Computed values

Q: What does HSE06 on r2SCAN geometries give for an O atom (bonded to 3 In; 3.83 Å from the defect) (the higher in coupling of 2 such) at an O vacancy (charge +2; the missing O was bonded to 3 In; nearest metals In at 2.4 Å, In at 2.6 Å, In at 2.8 Å, In at 3.8 Å and In at 3.9 Å) in amorphous In2O3 (a-In2O3) (remark: such values missed their lab check; a learned potential made the glass)?
A: The nuclear quadrupole coupling constant C_Q of ¹⁷O is 5.76 MHz.

Task: estimate the HSE06 on r2SCAN geometries result for an O atom (bonded to 3 In and 1 Ga; to 2 In and 1 Ga without the defect; 3.67 Å from the defect) at interstitial H (charge -1; as H on metal; nearest metals Zn at 1.7 Å, Ga at 1.7 Å, Zn at 2.3 Å, Zn at 2.7 Å and Ga at 3.1 Å) in amorphous indium gallium zinc oxide with an atomic ratio of In:Ga:Zn = 4:1:1 (remark: such values missed their lab check; a learned potential made the glass; usually not the lowest form at this charge; the sign means little, as η is near 1).
Answer: nuclear quadrupole coupling constant C_Q of ¹⁷O -3.26 MHz